First-principles data

tetragonal (P42/nmc) HfO2 with Sr on 3.12% of the cation sites and W on 3.12% of the cation sites (stress-free, one quasi-random Hf30SrWO64 cell) was studied in PBEsol (remark: not checked against measurements; the tetragonal cell is distorted, and is tetragonal only on average), where its direction-averaged optical permittivity equals 5.18. Within ωB97M-V//ωB97X-D3(BJ), the gas-phase reaction MoH2Cp2 + Si(OCH3)(OSiH3)3 → MoH(CH3O)Cp2 + SiH(OSiH3)3 (second reactant: a molecular model of a methoxy group; surface modeled: silica) (remark: not checked against measurements) is found to have an enthalpy of reaction at 298 K of 141.5 kJ mol⁻¹, a ΔGr at 1 bar and 100 °C of 148.7 kJ mol⁻¹, a ΔGr at 1 bar and 200 °C of 149.9 kJ mol⁻¹, a ΔGr at 1 bar and 300 °C of 151.1 kJ mol⁻¹ and a ΔGr at 1 bar and 400 °C of 152.1 kJ mol⁻¹. Within r²SCAN on HSE06 geometries, the Al_Si–Al_Si pair in disilicon dinitride oxide (Cmc2_1, No. 36) (charge +1, spin 3/2, about C1 symmetry, nucleus: N with 1 Si at 1.74 Å and 2 Al at 1.86 to 1.88 Å, with the most spin) is found to have a ¹⁴N NQCC of 5.02 MHz and a Voronoi spin population of the atom of 0.813 electrons. Within PBEsol, 6.25 cat% La-doped polar orthorhombic HfO2 (Pca21) with charge-compensating vacancies on 1.56% of the oxygen sites and dopants sequentially filling neighboring cation layers perpendicular to the c axis (Hf30La2O63 periodic cell, no epitaxial constraint, relaxed lattice) (remark: not checked against measurements) is found to have a BH of 203 GPa and a shear modulus (Voigt–Reuss–Hill average) of 103 GPa. Within LAK on r²SCAN geometries, an O atom (bonded to 3 In and 1 Zn; 2.95 Å from the defect) at interstitial H (charge +1; as a hydroxyl; nearest metals In at 2.5 Å, In at 2.6 Å, In at 2.6 Å, In at 2.7 Å and Ga at 2.8 Å) in In-Ga-Zn oxide (amorphous, 4:1:1 metal atomic ratio) (remark: such values missed their lab check; a learned potential made the glass) is found to have a ¹⁷O quadrupolar coupling constant C_Q of -0.44 MHz. N on O's site near the interface of Al2O3 on Al0.25Ga0.75N(0001) (1.7 Å into the amorphous Al2O3 from interface 2, the N face, (000-1), of Al0.25Ga0.75N against Al2O3, at a site bonded to 3 Al) was studied in HSE06 (remark: one site in one model), where its net spin magnetic moment in charge state +1 equals 0.00 μ_B, its distance from the N atom to its nearest bonded neighbor, O, in the +1 charge state equals 1.525 Å and its IAO atomic charge of N for the defect in charge state +1 equals -0.69 e. Within PBEsol on r²SCAN+rVV10 geometries, a shorted capacitor of polar (Pca21) Hf0.5Zr0.5O2 (001) between Ta-ended TaN(111) electrodes (8 cation planes thick, ordered alloy, rock-salt TaN strained to fit the film, abrupt single-domain model, polarization counted from cubic fluorite, with 1/2 N added for each outermost cation at its top interface, polarized toward the top interface) (remark: not checked against measurements; an electrode reconstructed; the film became distorted at an interface) is found to have a normal component of the electric field within the film (negative if directed against the polarisation) of -0.8 MV/cm. Within HSE06-D3(BJ)//r²SCAN+rVV10, the reaction Sn* + F* + Ga(NMe2)3(g) → Sn(NMe2)* + GaF(NMe2)2(g) at a top Sn atom (originally bonded to 5 O and 1 F) on fluorinated (110) surface of rutile SnO2 bearing 9.3 F atoms per nm² (A = 1.29 nm² per surface cell) (remark: not checked against measurements; a ligand is more a radical than an anion; electrons also move or pair; its electronic state is in doubt; sensitive to the slab's thickness) is found to have a reaction energy of the ligand's uptake of -0.71 eV. HCl adsorbed on the O-precovered (14.5 nm⁻²), Si-terminated (112) surface of tetragonal WSi2 (lateral cell area: 1.24 nm²) was studied in rev-vdW-DF2 (remark: this method missed its lab check on clean surfaces; the surface itself rearranges; an adsorbed state may be short-lived; only a state on top of the layer, and a chemisorbed one may have been missed; the layer has a lower arrangement that the search missed; may include a further rebuilding of the surface), where its adsorption energy ΔE_ads (exothermic negative) equals -0.26 eV. The band of the Al-O stretch of OH bonded to two Al (mixed with the bend of OH bonded to two Al; the lower in wavenumber of 2 such; one mode per cell) at the reacting site after the step O-H* + Hf(MeCp)2Me(OMe) → O-Hf(MeCp)2(OMe)* + CH4 on hydroxylated α-Al2O3(0001), with 15.3 bridging OH per nm² (1.4 nm² cell) was studied in r²SCAN+rVV10 (remark: such values missed their lab check in r2SCAN+rVV10; the product may have lower forms; less sure, as it couples to atoms that were held), where its ω_harm equals 633 cm^-1. Within rev-vdW-DF2, the band of the O-H stretch of OH bonded to Al (one mode per cell) at the reacting site after the step O-AlMe(OiPr)* + H2O → O-Al(OH)(OiPr)* + CH4 (earlier: AlMe2(OiPr) monomer binds at O-H and loses Me as CH4) on amorphous InGaZnO4 with 6.9 OH per nm² (1.2 nm² cell) (remark: one small patch, and a learned potential made the glass; the product may have lower forms) is found to have an average bond length for the stretching mode of 0.965 Å. Within r²SCAN-D4//ωB97X-D3(BJ), the reactant complex of the gas-phase oxidative addition W(CO)5 + H2S → WH(SH)(CO)5 (singlet) (remark: not checked against measurements) is found to have a ΔH_298 with respect to the isolated reactants of -108.8 kJ mol⁻¹.